Calculated properties

According to PBEsol on HSE06 geometries, an O vacancy (charge 0; 2.8 Å into the amorphous HfSiO4 from the interface; nearest its centre are O at 1.2 Å, Hf at 2.0 Å and O at 2.7 Å) in a stack of HfSiO₄ film on the Si(001) substrate (remark: atoms' shifts narrowly missed their lab check; one small model of the interface; includes a wider rearrangement of the stack; atoms move off their sites) has a defect-induced O 1s BE shift without final-state effects (one atom 3.6 Å from the defect center, lower signed value of the 2 site types there) of -0.50 eV, a defect-induced ΔEB(O 1s) (initial state, one atom 3.6 Å from the defect center, higher of 2 distinct values there) of -0.33 eV, a defect-induced initial-state Si 2p core-level shift for one atom 3.6 Å from the defect center of 0.05 eV, a defect-induced O 1s BE shift without final-state effects (one atom 3.8 Å from the defect center, lower signed value of the 2 site types there) of -0.89 eV, a defect-induced ΔEB(O 1s) (initial state, one atom 3.8 Å from the defect center, higher of 2 distinct values there) of 0.46 eV and a defect-induced initial-state Hf 4f core-level shift for one atom 4.2 Å from the defect center of 0.22 eV.
At the PBEsol on HSE06 geometries level, an O vacancy (charge 0; 4.6 Å into the amorphous SiO2 from the interface; nearest its centre are Si at 1.3 Å, Si at 1.4 Å and O at 2.2 Å) in a stack of (001)-oriented monoclinic HfO₂ on amorphous SiO₂ (remark: atoms' shifts narrowly missed their lab check; one small model of the interface) shows a defect-induced ΔEB(O 1s) (initial state, one atom 2.7 Å from the defect center, higher of 2 distinct values there) of 0.06 eV, a defect-induced initial-state Si 2p core-level shift for one atom 3.0 Å from the defect center of 0.00 eV, a defect-induced initial-state O 1s core-level shift for one atom 3.0 Å from the defect center of 0.04 eV, a defect-induced initial-state O 1s core-level shift for one atom 3.1 Å from the defect center of 0.08 eV, a defect-induced initial-state Si 2p core-level shift for one atom 3.3 Å from the defect center of -0.02 eV and a defect-induced initial-state Si 2p core-level shift for one atom 3.4 Å from the defect center of 0.02 eV.